Simulation summary

With DFT-r2SCAN, we obtain for the (010) facet of In₁₁Ni₆Pr₅ [Cmmm] (Ni termination above PrIn₅) a vacuum work function of 3.89 eV.

Calculations on the (110) surface of NbO [Pm-3m] (ending in Nb2O2 over NbO) with DFT-r2SCAN yield a vacuum work function of 3.21 eV.

With DFT-r2SCAN, we obtain for the (101) facet of Al₈Cr₄Tm [I4/mmm] (TmCr₂Al₂ termination above Al) a vacuum work function of 3.95 eV.

Calculations on the (001) facet of Mn₂PrSi₂ [I4/mmm] (a half-occupied layer of Pr termination above Si) with DFT-r2SCAN yield a vacuum work function of 2.41 eV.

With DFT-r2SCAN, we obtain for the (112̄0) facet of RuNb₂ [P3̄m1] (RuNb2 termination above RuNb2) a vacuum work function of 4.39 eV.

Calculations on the (101) facet of IrNiO₄ [I4₁md] (O termination above IrO₂, O and Ir) with DFT-r2SCAN yield a vacuum work function of 6.12 eV.

With DFT-r2SCAN, we obtain for the (111) facet of antiperovskite SnMn₃N [Pm3̄m] (Mn₃Sn termination above N) a vacuum work function of 4.28 eV.

Calculations on the (100) facet of Pd₆Ca₂Ge [C2/m] (CaPd₂ termination above Pd) with DFT-r2SCAN yield a vacuum work function of 3.85 eV.

With r2SCAN+rVV10, we obtain for the (100) facet of Bi₂Ba₅P [C2/c] (Ba termination above Bi) a vacuum work function of 3.37 eV.

With DFT-r2SCAN, we obtain for the (101̄1) facet of Al₃Hf₅N [P6₃/mcm] (HfAl termination above HfAl and HfAl) a vacuum work function of 3.84 eV.

Calculations on the (100) facet of Ti₄Ca₄O₁₁ [P1] (2 O termination above O) with DFT-r2SCAN yield a vacuum work function of 3.14 eV.

With DFT-r2SCAN, we obtain for the (0001) facet of Al₄Ce₃Si₆ [P3̄m1] (Al termination above Si and Ce) a vacuum work function of 4.23 eV.

With DFT-r2SCAN, we obtain for the (001) facet of Pd₇Fe [I4/mmm] (2 Pd termination above FePd) a vacuum work function of 4.80 eV.

With DFT-r2SCAN, we obtain for the (101) facet of Zn₂AuCa₅ [I4/mcm] (a half-occupied layer of Ca termination above Ca and Zn) a vacuum work function of 2.76 eV.

Calculations on the (10-11) surface of NiAs-type MoN [P63/mmc] (ending in half a plane of Mo over N) with DFT-r2SCAN yield a vacuum work function of 3.95 eV. Measurements on MoN (phase not stated) find a work function of 5.33 eV (capacitor top electrode material).

Calculations on the (100) surface of Sr3InO [Pm-3m] (ending in SrIn over Sr2O) with r2SCAN+rVV10 yield a vacuum work function of 2.90 eV.